Simulation summary

Within GGA-PBEsol, trigonal ordered Sn0.25Si0.75C in P3m1, #156 is found to have a volume of 11.7 Å³ per atom.